First-principles data

| formula | case | theory | d(Ti–As) for the 4 closest As atoms [angstrom] | Ti–As stretching force constant for the 4 nearest As neighbors [eV/Å²] |
|---|---|---|---|---|
| zinc blende gallium arsenide | Ti-for-Ga substitution (TiGa), uncharged, spin magnetic moment 1 μ<sub>B</sub> | r²SCAN | 2.51 | 7.0 |